Calculated properties

## short-circuited MoSi2(110)/wurtzite GaN(0001)/MoSi2(110) capacitor, 8 cation planes thick, tetragonal MoSi2 strained to fit the film, single domain, at the interface that the polarization points away from
r2SCAN+rVV10 results
remark: not checked against measurements; the electrode is strained by up to 5.8%; an electrode reconstructed; an interface reacted
areal density of contacts from the film's Ga to the electrode's Mo: 5.1 per nm²
shortest length of contacts from the film's Ga to the electrode's Mo: 3.09 Å
mean length of contacts from the film's Ga to the electrode's Mo: 3.23 Å